Computed values

When InGa<sub>4</sub>AlN<sub>6</sub> (P3) is calculated with hybrid DFT (HSE06), the reflectance R at λ = 589 nm is 15.40 %, the 589 nm refractive index is 2.292, the optical constant k at λ = 589 nm is 0.000, the 193 nm refractive index is 2.765 and the optical constant k at λ = 193 nm is 0.785.
We ran DFT (r2SCAN) on BaNiCl<sub>6</sub> (R-3m) (at a pressure of 4 GPa) (remark: doubtful: two programs disagree under PBEsol) and found that its reflectance R at λ = 589 nm is 27.21 %.
We ran G0W0+BSE on Pb2ZrSnO6 (P4/mmm) and found that its reflectance R at λ = 589 nm is 20.80 % and its 589 nm refractive index is 2.677.
When In<sub>3</sub>Ga<sub>5</sub>N<sub>7</sub>Sb (Pm) is calculated with DFT (PBEsol), the reflectance R at λ = 589 nm is 26.32 %, the 589 nm refractive index is 2.751, the optical constant k at λ = 589 nm is 0.930, the 193 nm refractive index is 1.868 and the optical constant k at λ = 193 nm is 1.451.
We ran r2SCAN+rVV10 on Cr<sub>3</sub>Ni (Pm-3n) and found that its reflectance R at λ = 589 nm is 70.98 %, its 589 nm refractive index is 3.573, its optical constant k at λ = 589 nm is 5.324, its 193 nm refractive index is 0.817 and its optical constant k at λ = 193 nm is 2.478.
When Pd4Ag5 (C2/m) is calculated with MS-PBEl, the reflectance R at λ = 589 nm is 60.40 %, the 589 nm refractive index is 2.366, the optical constant k at λ = 589 nm is 3.545, the 193 nm refractive index is 1.007 and the optical constant k at λ = 193 nm is 1.318.
We ran BEEF-vdW on carbon diselenide (P-3m1) and found that its reflectance R at λ = 589 nm is 52.73 %, its 589 nm refractive index is 2.460, its optical constant k at λ = 589 nm is 2.974, its 193 nm refractive index is 0.379 and its optical constant k at λ = 193 nm is 2.187.
We ran rMS-RPBEl on VMo<sub>2</sub> (P2<sub>1</sub>/m) and found that its reflectance R at λ = 589 nm is 61.12 %, its 589 nm refractive index is 3.804, its optical constant k at λ = 589 nm is 4.007, its 193 nm refractive index is 0.799 and its optical constant k at λ = 193 nm is 2.979.
We ran DFT (PBEsol) on CuPdCo<sub>2</sub>O<sub>4</sub> (P2/m) and found that its reflectance R at λ = 589 nm is 45.20 %, its optical constant k at λ = 589 nm is 2.390 and its 193 nm refractive index is 1.508.
We ran HSE06+BSE on akimotoite (MgSiO3) (R-3) (+3% biaxial strain in the (11-20) plane, other dimensions held) and found that its reflectance R at λ = 589 nm is 8.317 %, its 589 nm refractive index is 1.811, its 193 nm refractive index is 2.237 and its optical constant k at λ = 193 nm is 0.000. Experiment gives unstrained MgSiO3 (enstatite (orthorhombic)) a refractive index of 1.65 (at 589 nm, single value).
When Ag<sub>5</sub>F<sub>4</sub>I (I4/m) (constrained to the Ag<sub>5</sub>F<sub>4</sub>Br lattice) is calculated with DFT (PBEsol), the reflectance R at λ = 589 nm is 29.94 %, the 589 nm refractive index is 3.268, the optical constant k at λ = 589 nm is 0.664, the 193 nm refractive index is 1.602 and the optical constant k at λ = 193 nm is 0.996.
We ran AM05 on AuSbSn (R-3m) (on the lattice of CuSbSn) and found that its reflectance R at λ = 589 nm is 72.64 %, its 589 nm refractive index is 2.388, its optical constant k at λ = 589 nm is 4.841, its 193 nm refractive index is 0.851 and its optical constant k at λ = 193 nm is 2.082.